Calculated properties

We ran DFT (PBEsol) on the Bi3SbSe6(010) surface (P21/m) (6.1 Å film) (remark: doubtful: the cells may differ in a second way, such as a distortion that only some of them made, so their differences needn't come from the stated change) and found that its conduction band minimum below the vacuum level is 4.13 eV.